Simulation summary

According to hybrid DFT (HSE06), the (001) facet of tetragonal Au2Sn (I4/mmm) (slab thickness = 12.7 Å) has a computed band gap of 0.00 eV.

According to DFT-LDA, trigonal Pb2Sn4S3Se3 (P-3m1) (remark: doubtful: it includes the strain energy of another functional's geometry) has an enthalpy of formation of -0.56 eV per atom.

At the DFT (PBEsol) level, the (110) surface of ZrNb4Mn5 (P4/mmm) (4.3 Å film) shows an average nearest-neighbor distance ⟨dNN⟩ of 2.447 Å, a geometric slab thickness excluding atomic radii of 2.464 Å and a separation of the closest pair of atoms of 2.400 Å.

At the r²SCAN-L level, W substituting for Sc in Sc2NO (R-3m) (1 in 26) (remark: doubtful: it includes the strain energy of another functional's geometry) shows an energy of substitution of 4.49 eV.

At the DFT (PBEsol) level, a slab model of the (101) surface of Y5RuAg4 (roughly 10 angstroms thick, using the ordered phase's crystallographic axes, outermost silver atoms replaced by copper) shows a DOS within ~0.2 eV of EF of 0.911 states/eV per atom.

According to DFT (PBEsol), a Bi-for-Ru substitution (Bi(Ru)) in tetragonal BaSrRu2O6 (I-42m) (substituted fraction x = 1/6) has an energy of substitution of 0.33 eV.

At the hybrid DFT (HSE06) level, Sn2SiGeTe6 (P31m) shows a DOS within ~0.4 eV of EF of 0.287 states/eV per atom.

According to DFT (r2SCAN), the (110) surface of Hf2TaIr (P4/mmm) (4.6 Å film) has a work function of 4.08 eV.

At the DFT (PBEsol) level, a neutral vacancy on the Al sublattice (V(Al)) (site 2 of 3) in monoclinic InAl3P2As2 (Pm) (pure-element reservoirs, 32-atom supercell) shows a formation enthalpy of 3.31 eV.

According to HISS, NiAg7 (Fm-3m) (remark: doubtful) has a DOS within ~0.4 eV of EF of 0.228 states/eV per atom.

According to DFT (r2SCAN), a C-for-N substitution (C(N)) (site 1 of 3) in triclinic HfTi5N5 (P-1) (substituted fraction x = 1/15) has a lattice constant a of 4.330 Å, a lattice constant b of 5.266 Å, a unit-cell edge length c of 6.043 Å, an average distance from the dopant site to its 6 nearest neighbors of 2.162 Å and a relative change in volume per atom of 0.480 %.

According to DFT (PBEsol), Bi substituting for Ge (site 1 of 5) in Sn3Si3CGe5 (Cm) (1 in 15) has a DOS within ~0.4 eV of EF of 0.155 states/eV per atom.

According to DFT (PBEsol), the (001) facet of monoclinic Mg5YAg6 (P2/m) (slab thickness = 7.1 Å) (remark: doubtful) has a DOS within ~0.2 eV of EF of 0.591 states/eV per atom.

According to PET-MAD-S 1.6 (machine-learned potential), a neutral vacancy on the Ti sublattice (V(Ti)) in trigonal Ti3Nb3Ge2Si (P31m) (pure-element reservoirs, 27-atom supercell) has a formation enthalpy of 2.45 eV.

According to r²SCAN+D3(BJ), InAlTe2S (Cm) has a cell volume per atom of 29.0 Å3/atom.

According to PBEsol+DMFT, tetragonal Ta2MoPd (P4/mmm) has a max. long-lived d moment (PM state) of 0.032 Bohr magnetons, a largest instantaneous d-shell magnetic moment of 1.670 Bohr magnetons and a ratio of the quasiparticle effective mass to the band mass of 1.022.

According to r²SCAN+D3(BJ)-ATM, a Hf-for-Zr substitution (Hf(Zr)) in double perovskite MgLa2ZrO6 (substituted fraction x = 1/4) has a computed largest energy gap near the Fermi level of 4.829 eV and a computed HOMO-LUMO energy gap ΔEHL of 4.829 eV.

According to optB86b-vdW, a Cd-for-Al substitution (Cd(Al)) (next to 6 Al, 2 Mo, 2 Rh and 2 W) in tetragonal WMoRhAl5 (P4/mmm) (substituted fraction x = 1/20) has a DOS within ~0.4 eV of EF of 0.685 states/eV per atom.

At the DFT-LDA level, a W-for-Al substitution (W(Al)) in CuAl2O4 spinel (substituted fraction x = 1/16) shows a DOS within ~0.4 eV of EF of 0.493 states/eV per atom, a spin polarisation near the Fermi level of -49.19 %, a M_tot per cell of 4.726 Bohr magnetons and a max. atomic spin moment ms of 0.457 Bohr magnetons.

At the hybrid DFT (HSE06) level, the (110) surface of TaRuO4 (I41md) (4.8 Å film) shows an electron affinity χ of 5.47 eV.

According to DFT (PBEsol), a two-dimensional (2D) nanosheet of HfTi2Te6 has a work function of 4.82 eV.

At the DFT (r2SCAN) level, the (100) facet of tetragonal FrLiMgTe2 (I-4m2) (slab thickness = 11.5 Å) (remark: doubtful: the cells may differ in a second way, such as a distortion that only some of them made, so their differences needn't come from the stated change) shows a valence band maximum below the vacuum level of 4.56 eV.

At the DFT (r2SCAN) level, a Mg-for-Ti substitution (Mg(Ti)) in tetragonal TiCuAl6 (P4/mmm) (substituted fraction x = 1/4) shows a lattice constant a of 3.921 Å, a unit-cell edge length c of 8.012 Å, an average distance from the dopant site to its 12 nearest neighbors of 2.850 Å and a relative change in volume per atom of 1.804 %.

According to hybrid DFT (HSE06), a Hf-for-Sc substitution (Hf(Sc)) in orthorhombic ScCuZrSe4 (Imma) (substituted fraction x = 1/4) (remark: doubtful: it includes the strain energy of another functional's geometry) has an energy of substitution of 1.03 eV.

At the hybrid DFT (HSE06) level, the (10-10) facet of hexagonal Ca3NiIn3Ge2 (P-62m) (slab thickness = 12.6 Å) (remark: doubtful: it includes the strain energy of another functional's geometry) shows a surface energy γ of 0.95 J/m^2.

According to r²SCAN-L, a vanadium-for-Ti substitution in B11 TiAg (P4/nmm) (substituted fraction x = 1/16) (remark: doubtful: it includes the strain energy of another functional's geometry) has an energy of substitution of 0.71 eV.

According to DFT (r2SCAN), a neutral Si vacancy (next to 2 Mo, 5 Si and 3 W) in W2Mo2GeSi7 (Cm) (36-atom cell) has a DOS within ~0.4 eV of EF of 0.308 states/eV per atom.

According to DFT (PBEsol), the (010) surface of CuCd2GaS4 (Cm) (7.8 Å film) has an electron affinity χ of 4.14 eV.

At the hybrid DFT (HSE06) level, the (110) facet of cubic VMo (Fd-3m) (slab thickness = 17.2 Å) shows a computed band gap of 0.00 eV.

According to DFT (r2SCAN), the (100) facet of tetragonal V2RhGa (I4/mmm) (slab thickness = 4.1 Å) has a surface energy γ of 2.17 J/m^2.

According to SevenNet-0 (machine-learned potential), a neutral vacancy on the Sb sublattice (V(Sb)) in orthorhombic ZrNbSb (Pnma) (pure-element reservoirs, 24-atom supercell) has a formation enthalpy of 2.80 eV.

At the DFT (PBEsol) level, the (111) facet of cubic Rb2ReCl6 (Fm-3m) (slab thickness = 17.2 Å) (remark: not the ground state) shows a net magnetic moment μ of 0.33 Bohr magnetons per atom.